Simulation summary

With r2SCAN, we obtain for the (001) surface of LiBiF4 [I41/a] (ending in 2 F over LiBi, from the bulk band edges) a valence band maximum below the vacuum level of 8.39 eV. Calculations on the (100) surface of Hg3Te2Br2 [I213] (top layer half a plane of Br, then half a plane of Hg, half a plane of Br and Hg, from the bulk band edges) with r2SCAN+rVV10 yield a valence band maximum below the vacuum level of 6.68 eV. Calculations on the (011) surface of LaCuTeS [P21/c] (top layer Cu, then Te, from the bulk band edges) with HSE06 yield a valence band maximum below the vacuum level of 4.72 eV. With HSE06, we obtain for the (10-1) surface of C3H4KN7O [P21] (ending in K (out of KH) over O, H (out of KH) and HN2, from the bulk band edges) a valence band maximum below the vacuum level of 5.82 eV. With r2SCAN+rVV10, we obtain for the (100) surface of SbAsTe3 [C2/m] (ending in Te over AsTe, from the bulk band edges) a valence band maximum below the vacuum level of 4.73 eV. Calculations on the (11-1) surface of monoclinic ZrO2 [P21/c] (ending in O over O and O, from the bulk band edges) with r2SCAN yield a valence band maximum below the vacuum level of 7.12 eV. With r2SCAN+rVV10, we obtain for the (001) surface of BiS2 [C2/m] (top layer S, then S and Bi, from the bulk band edges) a valence band maximum below the vacuum level of 5.92 eV. Calculations on the (010) surface of CaMg2F6 [C2/m] (top layer CaMg2F6, then CaMg2F6, from the bulk band edges) with r2SCAN yield a valence band maximum below the vacuum level of 8.68 eV. Calculations on the (001) surface of RbCuCl3 [C2/c] (top layer Cl, then Cu, from the bulk band edges) with HSE06 yield a valence band maximum below the vacuum level of 8.38 eV. With HSE06, we obtain for the (10-11) surface of CdI2-type GeI2 [P-3m1] (top layer I, then Ge, from the bulk band edges) a valence band maximum below the vacuum level of 6.30 eV. Calculations on the (001) surface of vlodavetsite (Ca2Al(SO4)2ClF2·4H2O) (top layer 4 O, then Ca, from the bulk band edges) with r2SCAN yield a valence band maximum below the vacuum level of 7.20 eV. With r2SCAN, we obtain for the (211) surface of Li6O(PO4)Br [F-43m] (top layer Br (out of O2PBr), then Li, O and 2 Li, from the bulk band edges) a valence band maximum below the vacuum level of 7.12 eV. With r2SCAN, we obtain for the (010) surface of La2MgIrO6 [P21/c] (top layer 2 O, then La, from the bulk band edges) a valence band maximum below the vacuum level of 4.49 eV. With HSE06, we obtain for the (110) surface of PbTe2 [Pa-3] (top layer PbTe2 (out of Pb2Te2), then Te, from the bulk band edges) a valence band maximum below the vacuum level of 4.36 eV. Calculations on the (10-11) surface of huntite-type YSc3(BO3)4 (top layer 2 O, then Sc, from the bulk band edges) with r2SCAN yield a valence band maximum below the vacuum level of 7.28 eV. Calculations on the (110) surface of Ag2SnSiTe4 [Fmm2] (top layer Te, then Te and Ag2SnSi, from the bulk band edges) with r2SCAN+rVV10 yield a valence band maximum below the vacuum level of 4.96 eV. Calculations on the (001) surface of NbV3O10 [P-4m2] (top layer 2 O, then 3 O, from the bulk band edges) with r2SCAN+rVV10 yield a valence band maximum below the vacuum level of 7.70 eV. With r2SCAN, we obtain for the (001) surface of BaAu2O4 [I41/a] (top layer half a plane of O, then Ba, from the bulk band edges) a valence band maximum below the vacuum level of 5.47 eV. Calculations on the (010) surface of SnGeS3 [P21/c] (top layer S, then Sn, from the bulk band edges) with r2SCAN+rVV10 yield a valence band maximum below the vacuum level of 5.67 eV. Calculations on the (010) surface of La4Zr3O12 [P-1] (ending in O over ZrO, from the bulk band edges) with r2SCAN yield a valence band maximum below the vacuum level of 6.33 eV. Calculations on the (001) surface of AgCuIn2Te4 [I-4] (top layer half a plane of Te, then AgIn, from the bulk band edges) with HSE06 yield a valence band maximum below the vacuum level of 4.76 eV. With HSE06, we obtain for the (010) surface of C14H16CuN6S2 [Cmc21] (ending in N over 2 H, from the bulk band edges) a valence band maximum below the vacuum level of 6.48 eV. Calculations on the (01-111) surface of alpha-Bi2Te3 (top layer Te (out of BiTe), then Bi (out of BiTe) and Te, from the bulk band edges) with HSE06 yield a valence band maximum below the vacuum level of 5.12 eV. Experiment gives Bi2Te3 (R-3m) an ionisation energy of 5.3 eV (photoemission threshold). With HSE06, we obtain for the (100) surface of Ba2BiScO6 [Fm-3m] (top layer Ba2O2, then BiScO4, from the bulk band edges) a valence band maximum below the vacuum level of 4.93 eV.